{"formula": "Be2Mn2Al3Rh5Se16", "sg": "P2/m", "xc": "r2SCAN meta-GGA", "net magnetization [μ_B/atom]": 0.00}
{"formula": "gamma-copper(I) chloride", "case": "(110)-oriented surface", "xc": "r²SCAN+rVV10", "ionization energy [eV]": 5.36}
{"formula": "AgPtAl2O4", "sg": "P2/m", "xc": "r2SCAN meta-GGA", "remark": "the magnetic order is undecided", "net magnetization [μ_B/atom]": 0.04}
{"formula": "CrTaO4 (chromium tantalate)", "sg": "P2/m", "xc": "r²SCAN+U", "ΔE_f [eV atom⁻¹]": -2.79}
{"formula": "LaGaGeO5", "sg": "Pbam", "xc": "G₀W₀@r²SCAN, before the exciton", "computed G0W0 band gap without excitonic effects [eV]": 5.60}
{"formula": "Zn2WO4", "sg": "C2/c", "xc": "perturbation theory (r²SCAN+U)", "clamped-ion permittivity ε_∞ used for AMSET transport calculations": 6.3}
{"formula": "AgHgAsF6", "sg": "P3", "case": "nonmagnetic calculation", "xc": "r²SCAN+rVV10", "average volume per atom [Å3/atom]": 14.8}
{"formula": "HfTaGe2As2", "sg": "P4mm", "xc": "DFT (PBEsol)", "bulk elastic modulus [GPa]": 142}
{"formula": "CuBe2CoO4", "sg": "P-3m1", "xc": "r²SCAN+U", "ΔE_f [eV atom⁻¹]": -2.04}
{"formula": "Ba2SrCa2Ge2N6", "sg": "C2/c", "case": "(110)-oriented surface", "xc": "r2SCAN meta-GGA", "surface energy σ [J m⁻²]": 0.83}
{"formula": "SrAcGaTiO6", "sg": "P21/m", "xc": "PBE0", "average volume per atom [Å3/atom]": 12.0}
{"formula": "LiZnTiVN4", "sg": "Pc", "case": "(112) surface", "xc": "r2SCAN meta-GGA", "surface energy σ [J m⁻²]": 1.75}
{"formula": "Rh2Zn3", "sg": "I4/mmm", "xc": "r2SCAN meta-GGA", "300 K resistivity of 8-nm-wide square nanowires calculated with the r²SCAN functional [μΩ·cm]": 21.2}
{"formula": "TiMn", "sg": "Pm-3m", "xc": "r2SCAN meta-GGA", "crystallographic density D_x [g/cc]": 6.14, "formation energy with respect to competing phases [meV/atom]": -21, "atomization energy per atom [eV atom⁻¹]": 4.08, "density of states at the Fermi level [per eV per atom]": 0.87}
{"formula": "HgCdTe2", "sg": "R3m", "case": "temperature: 300, bands: hse06, doping: 20", "xc": "Boltzmann transport with scattering in proportion to the density of states (r²SCAN's bands fitted to HSE06's, with spin-orbit coupling)", "p-type Seebeck coefficient S (10²⁰ cm⁻³, 300 K, DOS-proportional scattering) [μV/K]": 59}
{"formula": "TiSnO4", "sg": "Pc", "xc": "r2SCAN meta-GGA", "ΔE_f [eV atom⁻¹]": -2.58}